Computed values

We ran LAK on r2SCAN geometries on an O atom (bonded to 1 In and 2 Ga; 3.95 Å from the defect) at an O vacancy holding two H (charge +2; as one H on metal and a hydroxyl; the missing O was bonded to 2 In and 1 Zn; nearest metals In at 2.0 Å, Zn at 2.5 Å, Zn at 2.8 Å, Zn at 3.7 Å and Ga at 4.0 Å) in amorphous InGaZnO4 with a low mass density of 4.75 g cm⁻³ (remark: such values missed their lab check; a learned potential made the glass; includes a lasting rearrangement of the glass) and found that its ¹⁷O quadrupolar coupling constant C_Q is 4.94 MHz.